Ga₄TeSe₂S in P3m1
functional: PBE+D3(BJ)
avg. NN distance r_NN: 2.466 Å
cell parameter a: 3.809 Å
cell length c: 15.97 Å
Ga-site bond length averaged over the 4 nearest neighbours: 2.485 Å

VZrSe4, sheet, +2.4% biaxial strain in its plane
functional: PBE
avg. NN distance r_NN: 2.590 Å
thickness t measured between outermost atomic centres: 3.166 Å
shortest bond length from V to its first coordination sphere: 2.563 Å
longest V bond length in the first coordination shell: 2.581 Å

CeLaZn4 in Imm2, +1.5% biaxial strain in the (001) plane, other dimensions held
functional: PBEsol
avg. NN distance r_NN: 2.752 Å
shortest bond length from La to its first coordination sphere: 3.118 Å
longest La bond length in the first coordination shell: 3.851 Å

TaZrN₂ in P6̄, constrained to the TaVN₂ lattice
functional: PBEsol
avg. NN distance r_NN: 2.000 Å
Zr-site bond length averaged over the 6 nearest neighbours: 2.094 Å

Cd₂SeTe in P3m1, +1.6% (0001) biaxial strain, out-of-plane dimension fixed
functional: PBEsol
avg. NN distance r_NN: 2.701 Å
shortest bond length from Te to its first coordination sphere: 2.791 Å
longest Te bond length in the first coordination shell: 2.829 Å

ScAsSe₂Te, two-dimensional structure
functional: PBEsol
avg. NN distance r_NN: 2.719 Å
thickness t measured between outermost atomic centres: 6.523 Å
cell parameter a: 3.850 Å
As-site bond length averaged over the 6 nearest neighbours: 2.729 Å

In₂Te₃, two-dimensional structure, constrained to the Sb₂Te₃ lattice
functional: PBEsol
avg. NN distance r_NN: 2.914 Å
thickness t measured between outermost atomic centres: 6.917 Å
In-site bond length averaged over the 6 nearest neighbours: 2.996 Å

BaSrSb in Imm2, on the lattice of BaSrBi
functional: PBE
avg. NN distance r_NN: 3.532 Å
Sb-site bond length averaged over the 9 nearest neighbours: 3.706 Å

CoAl₂ in Cmmm, constrained to the TiAl₂ lattice
functional: LDA
avg. NN distance r_NN: 2.622 Å
Co-site bond length averaged over the 12 nearest neighbours: 2.814 Å

Cd₂STe in Cm, +3% (010) biaxial strain, out-of-plane dimension fixed
functional: r2SCAN
avg. NN distance r_NN: 2.671 Å
shortest bond length from Cd to its first coordination sphere: 2.583 Å
longest Cd bond length in the first coordination shell: 2.915 Å

MnBr2, sheet, on the lattice of MnCl2
functional: PBE
avg. NN distance r_NN: 2.665 Å
thickness t measured between outermost atomic centres: 3.174 Å
Br-site bond length averaged over the 3 nearest neighbours: 2.665 Å

SnBiGaSe₄, two-dimensional structure
functional: PBE
avg. NN distance r_NN: 2.818 Å
thickness t measured between outermost atomic centres: 10.15 Å
cell parameter a: 4.052 Å
Ga-site bond length averaged over the 6 nearest neighbours: 2.761 Å

SiO₂ in C2, +2% (001) biaxial strain, out-of-plane dimension fixed
functional: PBE
avg. NN distance r_NN: 1.636 Å
shortest bond length from O to its first coordination sphere: 1.627 Å
longest O bond length in the first coordination shell: 1.659 Å

Ni₆GaAl in P4/mmm, +2% (001) biaxial strain, out-of-plane dimension fixed
functional: PBEsol
avg. NN distance r_NN: 2.516 Å
shortest bond length from Al to its first coordination sphere: 2.515 Å
longest Al bond length in the first coordination shell: 2.541 Å

Pd2SeS3 in Pc, +1.6% biaxial strain in the (001) plane, other dimensions held
functional: rev-vdW-DF2
avg. NN distance r_NN: 2.244 Å
shortest bond length from S to its first coordination sphere: 2.107 Å
longest S bond length in the first coordination shell: 2.359 Å

A15 Nb₃Ga, +3% strain along [001], no Poisson relaxation
functional: PBE
avg. NN distance r_NN: 2.659 Å
shortest bond length from Ga to its first coordination sphere: 2.906 Å
longest Ga bond length in the first coordination shell: 2.951 Å

InAlAsSb in Pmm2, constrained to the InAlPSb lattice
functional: PBEsol
avg. NN distance r_NN: 2.534 Å
As-site bond length averaged over the 4 nearest neighbours: 2.535 Å

Ti₃Ir₃Ge₂Si in P3, constrained to the Ti₃Co₃Ge₂Si lattice
functional: PBEsol
avg. NN distance r_NN: 2.388 Å
Ir-site bond length averaged over the 8 nearest neighbours: 2.510 Å

SnZnS₂ in P6̄m2, constrained to the SnZnSe₂ lattice
functional: rev-vdW-DF2
avg. NN distance r_NN: 2.496 Å
S-site bond length averaged over the 3 nearest neighbours: 2.496 Å

CdSn₄SSe₄ in Imm2, constrained to the CdZn₄SSe₄ lattice
functional: PBE
avg. NN distance r_NN: 2.662 Å
Sn-site bond length averaged over the 4 nearest neighbours: 2.781 Å

HInO₂ in Pmn2₁, -3.6% (001) biaxial strain, out-of-plane dimension fixed
functional: PBE
avg. NN distance r_NN: 1.420 Å
shortest bond length from H to its first coordination sphere: 1.082 Å
longest H bond length in the first coordination shell: 1.082 Å

GaAlNAs in P3m1, constrained to the GaAlNP lattice
functional: PBEsol
avg. NN distance r_NN: 2.065 Å
As-site bond length averaged over the 4 nearest neighbours: 2.320 Å

NiSe, two-dimensional structure, biaxially strained in plane by +4%
functional: PBE
avg. NN distance r_NN: 2.352 Å
thickness t measured between outermost atomic centres: 2.392 Å
shortest bond length from Ni to its first coordination sphere: 2.352 Å
longest Ni bond length in the first coordination shell: 2.352 Å

MnGa₂Se₄ in I4̄2m, -2.4% (001) biaxial strain, out-of-plane dimension fixed
functional: PBE
avg. NN distance r_NN: 2.454 Å
shortest bond length from Ga to its first coordination sphere: 2.446 Å
longest Ga bond length in the first coordination shell: 2.446 Å